First-principles data

Task: estimate the DFT (r2SCAN) result for boron on an indium site at an I2-type (0001) stacking fault in InN in P63mc (charge state 0) (remark: not checked against measurements; a lower structure may be missing).
Answer: ΔE_seg (site adjacent to the fault plane, nearest position, negative = segregation favored) 0.058 eV, segregation energy at the lowest-energy site near the fault (negative = bound) -0.008 eV and change in fault energy per 1% of sites, estimated for a dilute random solid solution -0.7 mJ/m²

Task: estimate the transition-state theory on rev-vdW-DF2//r2SCAN+rVV10 result for the reaction Ru(tmm)(CO)3 → Ru(tmm)(CO)2* + CO (Ru(tmm)(CO)3 = tricarbonyl(trimethylenemethane)ruthenium) at a full inhibitor layer of benzotriazole (bound by benzotriazole + OH* → C6H4N3* + H2O; 2.1 per nm²) on amorphous SiO2 with 4.1 OH per nm² (1.45 nm² cell, gas at 10 Pa) (remark: not checked against measurements; an unconfirmed saddle; one patch of a glass that a learned potential made; the slab has a lower form; with estimated vibrations).
Answer: log10(net TOF / s⁻¹) at 150 °C, without competing reactions -20.5, log10(net TOF / s⁻¹) at 250 °C, without competing reactions -16.9 and log10(net TOF / s⁻¹) at 350 °C, without competing reactions -14.5

Q: What does r2SCAN ΔSCF give for an O atom (bonded to 2 Si at 1.64 to 1.70 Å with an angle of 102°; 3.6 Å from the defect's centre; 3.2 Å into the amorphous SiO2 from the electrode's outer plane) at Cl on O's site (2.0 Å into the amorphous SiO2 from the electrode's outer plane) in a stack of metal-insulator-metal stack (amorphous SiO2, Mo(110) electrodes, O excess of 1.8 atoms/nm²) (remark: atoms' shifts narrowly missed their lab check; one small model of the interface; the stack has a lower, rebuilt form; includes a wider rearrangement of the stack; atoms move off their sites)?
A: The ΔE_B(O 1s) relative to the same atom in the defect-free system is -1.24 eV.

Q: What does LAK on r2SCAN geometries give for an O atom (bonded to 1 Ga and 2 Zn at 1.81 to 2.01 Å) in amorphous oxide with a metal composition of In:Ga:Zn = 1:3:6 (quenched, defect-free, sample ID 4) (remark: such values missed their lab check; a learned potential made the glass; the sign means little, as η is near 1)?
A: The oxygen-17 quadrupolar coupling C_Q is -4.62 MHz.

Q: What does CCSD(T)//ωB97X-D3(BJ) give for dissociative electron ionisation of an isolated InFCl molecule giving neutral InF, Cl⁺ and 2 outgoing electrons (remark: not checked against measurements)?
A: The thermodynamic threshold (T = 0 K) is 14.53 eV.

Task: estimate the scalar-relativistic LDA result for an isolated pair of neutral B and Br atoms (lowest electronic state found, classical scattering by the repulsive part of the potential, by centre-of-mass energy) (remark: not checked against measurements).
Answer: diffusion cross section at 100 eV 2.32 Å², diffusion cross section at 300 eV 1.24 Å², diffusion cross section at 1000 eV 0.549 Å² and diffusion cross section at 3000 eV 0.220 Å²

Q: What does LAK on r2SCAN geometries give for an O atom (bonded to 3 Ga and 1 Zn at 1.90 to 2.02 Å) in amorphous oxide with a metal composition of In:Ga:Zn = 2:2:1 (quenched, defect-free, sample ID 3) (remark: such values missed their lab check; a learned potential made the glass)?
A: The oxygen-17 quadrupolar coupling C_Q is 2.10 MHz.

Q: What does hybrid DFT (HSE06) give for the Σ17 (410)[001] symmetric tilt grain boundary in diamond-cubic Ge (remark: not checked against measurements)?
A: The grain boundary energy is 0.554 J/m2.

Q: What does ωB97X-D3(BJ) give for gaseous WF5(NHMe)⁺ (doublet, cation of: pentafluoro(methylamido)tungsten) (remark: the ion is at best metastable)?
A: The zero-point energy E_ZP is 1.783 eV.

Q: What does binary-encounter-Bethe (BEB) theory on Hartree-Fock orbitals with an ωB97M-V threshold give for gaseous Ta(OMe)2 (name: dimethoxotantalum) (remark: not checked against measurements; Hartree-Fock's electronic state may differ from DFT's; a ground state's spin is unsure)?
A: The total electron-impact ionization cross section Q_ion(8 eV) is 0.322 Å², the total electron-impact ionization cross section Q_ion(10 eV) is 1.18 Å², the total electron-impact ionization cross section Q_ion(12 eV) is 1.98 Å², the total electron-impact ionization cross section Q_ion(15 eV) is 3.50 Å², the total electron-impact ionization cross section Q_ion(20 eV) is 6.11 Å² and the total electron-impact ionization cross section Q_ion(30 eV) is 10.0 Å².

Q: What does optB88-vdW//rev-vdW-DF2 give for the reaction 5 Al3Sc(s) + [Al(N(CH3)2)3]2(g) → 4 Al4C3(s) + AlN(s) + 5 ScN(s) + 18 H2(g) (remark: this method missed its lab check, putting depositions too far uphill)?
A: The ΔE_el for the reaction is -13.30 eV, the free energy of reaction, ΔG_r, at 200 °C and a partial pressure of 1 bar for each gas is -26.26 eV, the free energy of reaction, ΔG_r, at 300 °C and a partial pressure of 1 bar for each gas is -28.09 eV and the free energy of reaction, ΔG_r, at 400 °C and a partial pressure of 1 bar for each gas is -29.96 eV.

Q: What does scalar-relativistic MP2 give for an isolated pair of neutral Cd and Sn atoms (lowest electronic state found, relative to the separate atoms) (remark: not checked against measurements)?
A: The interatomic potential at 0.9 Å is 426.2 eV, the interatomic potential at 1 Å is 277.2 eV, the interatomic potential at 1.1 Å is 181.5 eV, the interatomic potential at 1.2 Å is 117.0 eV, the interatomic potential at 1.3 Å is 75.12 eV and the interatomic potential at 1.4 Å is 48.37 eV.

Task: estimate the DFT (r2SCAN) result for an O atom (bonded to 3 In and 1 Zn; 3.24 Å from the defect) at interstitial H (charge +1; as a hydroxyl; nearest metals Zn at 2.3 Å, In at 2.4 Å, Ga at 2.5 Å, Zn at 2.7 Å and In at 3.0 Å) in amorphous oxide with a metal composition of In:Ga:Zn = 4:2:3 (remark: not checked against measurements; a learned potential made the glass; includes a lasting rearrangement of the glass; without the cell's charged background, about 0.2 eV higher per unit of positive charge; with the core hole its sign may differ).
Answer: initial-state O 1s core-level shift (CLS) from the mean O binding energy in the defect-free film -0.09 eV and defect-induced initial-state shift in the O 1s binding energy of the same atom -0.24 eV

Task: estimate the harmonic transition-state theory on rev-vdW-DF2 result for the dissociation step *CCCC → *CCC + *C on the Si-terminated (111) facet of NiSi2 (remark: this method missed its lab check on barriers; a much lower path may exist).
Answer: 300 °C reverse rate constant per site at unit coverages, log10(k/s⁻¹) 4.3

Q: What does r2SCAN+rVV10 give for one Na atom on free-standing graphene with a single C vacancy under 2% biaxial tensile strain (adatom at its adsorption site, supercell with 71 sheet atoms)?
A: The Φ (atom side) is 3.64 eV.

Q: What does PBEsol + Landauer transport give for cobalt at a Σ7 (0001) twist boundary in hexagonal close-packed ruthenium (substitutional (Ru replaced), solute loading 0.75 atoms per nm²) (remark: the same calculation in r2SCAN missed its lab check on pure metals' clean boundaries; what a magnetic solute adds depends strongly on the functional; may not be converged)?
A: The spin-up specific resistance is 1.24 fΩ m² and the specific resistance of the spin-down channel is 1.24 fΩ m².

Q: What does r2SCAN+rVV10//rev-vdW-DF2 give for CH3CH2CH3 adsorbed on Mo/Si-terminated tetragonal MoSi2(110) (remark: the same calculation in rev-vdW-DF2 missed its lab check)?
A: The adsorption energy, with more negative values meaning stronger binding is -0.52 eV and the formation energy w.r.t. CH4(g) + H2(g) is 0.99 eV.

Task: estimate the HSE06 ΔSCF on r2SCAN+rVV10 geometries result for a Mo atom (in ClMoO2; bonded to 2 O and Cl, and to O of the surface) of the adsorbed product of the step O-H* + MoO2Cl2 → O-MoO2Cl* + HCl on GaAs(110) slab with each top Ga terminated by a single OH and each top As by a single H (at a coverage of 0.74/nm²) (remark: its lab check passed, but had no case like this; the surface is metastable, as it has a lower form; its calibration, in a metal, may not carry over; the product may have lower forms; less sure, as electrons probably drifted into a level that the hole pulls down; functionals disagree widely; less sure for a transition metal in a compound).
Answer: Mo 3d5/2 BE (vs. E_vac of the adsorbate-free surface, one-point calibration to experiment) 237.61 eV

Q: What does DFT (LDA) give for a 3-layer stack of BN in Ab Bc Ab stacking (anion positions in capital letters, lowest atomic plane first) (remark: not checked against measurements; the LDA lacks long-range dispersion)?
A: The interlayer binding energy per interface is 10.31 meV Å⁻².

Task: estimate the r2SCAN+rVV10//rev-vdW-DF2 result for bond cleavage in CH3CH2C* yielding CH3CHC* + H* on ε-TaN(10-11) terminated by N atoms (remark: the same calculation in rev-vdW-DF2 missed its lab check; the barrier may be too low, as DFT didn't follow the whole path).
Answer: E_TS − E_IS, with the adsorbed reactant as initial state 0.59 eV

Q: What does rev-vdW-DF2 give for an ordered monolayer of the carboxylic acid C13H10O2 (R-COOH → RCOO* + ½ H2, R = biphenyl-4-yl) on clean TiN(100) (4.48 molecules/nm², 2 per cell) (remark: this kind of calculation missed its lab check; such tilts were far too large)?
A: The mean polar angle of the tail axes w.r.t. the surface normal is 1.5 degrees.

Q: What does rev-vdW-DF2 give for an ordered monolayer of the carboxylic acid C13H10O2 (R-COOH → RCOO* + H*, R = biphenyl-4-yl, H* on a surface anion) on HfO2(-111) (monoclinic, clean surface) (4.58 molecules/nm², 2 per cell) (remark: this kind of calculation missed its lab check)?
A: The height of the monolayer's topmost atom above that of the uncoated surface, excluding hydrogen atoms is 10.0 Å.

Task: estimate the rev-vdW-DF2//r2SCAN+rVV10 result for the etch step (*Si)SiBr3 → *SiBr + SiBr2(g) (SiBr2 leaving; once the site has reacted with 2 HBr) on Si(100)-(2×1), with one Br on each dimer atom (1.18 nm² cell) (remark: r2SCAN+rVV10 missed its lab check on barriers; includes the strain of a crowded layer).
Answer: forward activation energy 0.99 eV and transition-state energy relative to the adsorbed products 1.15 eV

Q: What does RPBE//r2SCAN+rVV10 give for the reaction Hf(hfac)2* + F* + Hhfac(g) → Hf(hfac)3* + HF(g) at the added Hf atom (originally bonded to 6 F) on HfF4(100) with an extra HfF4 formula unit (lateral cell area of 1.52 nm²) (remark: not checked against measurements; a state may be metastable; crowded by its periodic images)?
A: The ligand-uptake reaction energy is 2.26 eV.

Q: What does HSE06 on r2SCAN geometries give for an O atom (bonded to 2 In, 1 Ga and 1 Zn; 3.75 Å from the defect) at interstitial H (charge -1; as a hydroxyl; nearest metals In at 2.3 Å, Ga at 2.5 Å, In at 2.5 Å, Ga at 2.8 Å and Zn at 3.0 Å) in amorphous InGaZnO4 (cooled at 3 K/ps) (remark: such values missed their lab check; a learned potential made the glass; metals trap two of the electrons, and in HSE06 such forms are almost never as stable as charge +1)?
A: The oxygen-17 quadrupolar coupling C_Q is -3.77 MHz.

Task: estimate the PBE0-D3(BJ)/SMD//B3LYP-D4 result for In–P bond oxidation in In(OH)2(H2O)-PH2 (InP cluster model) by aqueous H2O2 (with 3 extra water molecules treated explicitly, 1 mol L⁻¹ etchant, oxidation via a multistep mechanism) (remark: this method missed its lab check; the metal has fewer neighbors than in many solids, so may react far more easily than its film; the metal may hold too few waters; ωB97M-V's barriers on metals are below measured ones).
Answer: ΔG‡ at 25 °C (maximum rise in G from the reactants or any prior minimum) 109.5 kJ/mol and per-bond log10 TST rate (rate in s⁻¹) for 1 M etchant at T = 25 °C -6.4

Q: What does r2SCAN-D4/SMD//B3LYP-D4 give for the aqueous cleavage of the Si-O bond of SiF3-OSi(NH2)3 (a cluster model of silicon oxynitride) by HF with H3O⁺ (3 further explicit waters, etchant at 1 mol/L, its parts already together, associative path) (remark: this method missed its lab check)?
A: The G_TS4 − ΣG(isolated reactants) at 25 °C (cleavage of the Si–O bond and transfer of H) is -37.7 kJ/mol and the G_rel of the product complex (25 °C, reference: infinitely separated reactants) is -55.4 kJ/mol.

Q: What does LDA on r2SCAN+rVV10 geometries give for FE Hf0.5Zr0.5O2(001) (Pca2_1) between (001)-oriented molybdenum plates with no voltage across them (monodomain ferroelectric 8 cation layers thick, bcc Mo strained to be commensurate with it, ordered cation sublattice, sharp interfaces, zero of polarization at cubic fluorite) (remark: the same calculation in HSE06 missed its lab check; the electrode is strained by up to 5.6%)?
A: The conduction-band offset from the electrode Fermi level (P away from the interface) is 1.21 eV, the Φ_n (P pointing toward the interface) is 1.46 eV, the p-type SBH (polarization away from the interface) is 2.78 eV and the φ_Bp at the interface where P points from the film into the electrode is 2.53 eV.

Q: What does a collision-limit estimate on r2SCAN-D4//PBE0-D3(BJ) give for the gas-phase reaction Y(acac)3 → Y(acac)2 + acac (acac: acetylacetonato) (remark: not checked against measurements; the functionals disagree widely)?
A: The log₁₀ of the upper-bound high-pressure-limit rate coefficient in s⁻¹ at 200 °C is -31.1, the log₁₀ of the upper-bound high-pressure-limit rate coefficient in s⁻¹ at 300 °C is -22.0 and the log₁₀ of the upper-bound high-pressure-limit rate coefficient in s⁻¹ at 400 °C is -15.6.

Task: estimate the DFT (r2SCAN) result for a Zn atom (bonded to 4 O; 3.90 Å from the defect) at an O vacancy holding one H (charge +1; as H on metal; the missing O was bonded to 1 In and 3 Zn; nearest metals Zn at 1.9 Å, Zn at 2.0 Å, In at 2.4 Å, Zn at 2.8 Å and Zn at 3.1 Å) in amorphous In-Zn oxide (In:Zn = 1:5) (remark: such values missed their lab check; a learned potential made the glass; the sign means little, as η is near 1).
Answer: ⁶⁷Zn quadrupolar coupling constant C_Q 15.6 MHz and EFG asymmetry parameter η 0.92

Task: estimate the DFT (r2SCAN) result for an O atom (bonded to 1 In and 2 Ga; 2.96 Å from the defect) at interstitial H (charge -1; as a hydroxyl; nearest metals Zn at 2.4 Å, Zn at 2.5 Å, Zn at 2.6 Å, In at 2.8 Å and Zn at 3.1 Å) in amorphous oxide with a metal composition of In:Ga:Zn = 1:1:2 (remark: not checked against measurements; a learned potential made the glass; it may ionize in a larger cell; metals trap two of the electrons, and in HSE06 such forms are almost never as stable as charge +1; without the cell's charged background, about 0.2 eV higher per unit of positive charge; with the core hole its sign may differ).
Answer: initial-state O 1s core-level shift (CLS) from the mean O binding energy in the defect-free film -0.30 eV and defect-induced initial-state shift in the O 1s binding energy of the same atom -0.22 eV

Q: What does r2SCAN on r2SCAN+rVV10 geometries give for intact adsorbed NF2 on bare Cu(111) slab (at a coverage of 1.14/nm²)?
A: The Φ (with adsorbate) is 5.22 eV.